monoclinic Zn2NiMn3O8 in #12 was studied in r²SCAN+U, where its site moments (Ni) equals -1.67 μB.
Within r2SCAN, Zn2Ti3O8 in C2/m is found to have an elastic constant (C46) of -33.5 GPa.
monoclinic Nb6Mo3Ru in #11 was studied in r2SCAN, where its electrons per atom (filled shells, Nb 4d) equals 4.2, its band centre from the Fermi level (filled shells, Nb 4d) equals -2.17 eV, its electrons per atom (filled shells, Mo 4d) equals 5.2, its band centre from the Fermi level (filled shells, Mo 4d) equals -2.09 eV, its electrons per atom (filled shells, Ru 4d) equals 7.2 and its band centre from the Fermi level (filled shells, Ru 4d) equals -2.90 eV.
monoclinic Sc5Ir3 in #12 was studied in r2SCAN, where its states at the Fermi level equals 0.66 per eV per atom.
Ca2NiCu3Ge4 in P-4m2 was studied in r2SCAN, where its formation energy equals -0.4 eV per atom.
Within r2SCAN, LaNiSi3 in Cmmm is found to have an interband ε2 (3 eV) of 13 and an interband ε2 (5 eV) of 12.
orthorhombic MoRh2Cu in #59 was studied in r2SCAN, where its absorption of a small sphere in water (400 to 700 nm) equals 7.0 μm²/μm³ and its absorption of a small sphere in water (700 to 1350 nm) equals 3.0 μm²/μm³.
Within r2SCAN, Ca2In3Sn in Pmm2 is found to have a calculated band gap with spin-orbit coupling of 0.00 eV.
tetragonal Eu2VMoO8 in #82 was studied in HSE06, where its calculated gap of one spin equals 4.61 eV.
Within r²SCAN+rVV10, Ba2CuAsP in Cmc21 is found to have a states at the Fermi level per eV per atom of its element (Ba 5d) of 0.23, a states at the Fermi level per eV per atom of its element (Cu 3d) of 0.38, a states at the Fermi level per eV per atom of its element (As 4s) of 0.018, a states at the Fermi level per eV per atom of its element (As 4p) of 0.90 and a states at the Fermi level per eV per atom of its element (P 3p) of 0.66.
Within r2SCAN, orthorhombic Mg3Ga4Al in #51 is found to have a bulk modulus of 56 GPa.
Within r2SCAN, tetragonal K2SeBr2F4 in #139 is found to have a distance to the next valence band of 1.26 eV.